{"compound": "C14H14I6Sn", "space_group": "Cc", "method": "r2SCAN+rVV10", "remark": "doubtful", "hole effective mass m_h* harmonically averaged over directions [m_e]": 1.073}
{"compound": "Ba2Ga2O5", "space_group": "Ima2", "system": "on the lattice of Ba2In2O5", "method": "LDA", "remark": "doubtful", "hole effective mass m_h* harmonically averaged over directions [m_e]": 2.162}
{"compound": "wurtzite LiBr", "system": "at 4.5 GPa", "method": "LDA", "hole effective mass m_h* harmonically averaged over directions [m_e]": 0.827}
{"compound": "C6H8Cl6Cu2N4", "space_group": "P-1", "system": "-1.6% biaxial strain in the (001) plane", "method": "rVV10", "remark": "not the ground state; doubtful: the gap is so narrow that the bands may be inverted", "hole effective mass m_h* harmonically averaged over directions [m_e]": 1.485}
{"compound": "Ba5Sb2OS", "space_group": "P4/mmm", "method": "PBEsol+D3(BJ)", "hole effective mass m_h* harmonically averaged over directions [m_e]": 0.190}
{"compound": "C2H6N10O2", "space_group": "P-1", "system": "+2% biaxial strain in the (001) plane, other dimensions held", "method": "r2SCAN+D3(BJ)", "remark": "doubtful: two programs disagree under rVV10", "hole effective mass m_h* harmonically averaged over directions [m_e]": 7.596}
{"compound": "As2O3", "space_group": "R3m", "method": "SCAN+rVV10", "hole effective mass m_h* harmonically averaged over directions [m_e]": 1.065}
{"compound": "C18H12As4", "space_group": "P-1", "method": "BEEF-vdW", "remark": "doubtful: the cells may differ in a second way, such as a distortion that only some of them made, so their differences needn't come from the stated change", "hole effective mass m_h* harmonically averaged over directions [m_e]": 0.823}
{"compound": "Ba2PbBi2", "space_group": "Cmc21", "method": "mTASK", "hole effective mass m_h* harmonically averaged over directions [m_e]": 0.324}
{"compound": "CdHfN2", "space_group": "I41/amd", "method": "TM", "hole effective mass m_h* harmonically averaged over directions [m_e]": 0.597}
{"compound": "ordered CuI0.75Cl0.25", "space_group": "P-43m", "system": "-1.5% biaxial strain in the (001) plane, other dimensions held", "method": "GLLB-SC", "hole effective mass m_h* harmonically averaged over directions [m_e]": 0.465}
{"compound": "ordered Ba0.75Sr0.25O", "space_group": "Cmmm", "method": "MGGAC", "hole effective mass m_h* harmonically averaged over directions [m_e]": 1.021}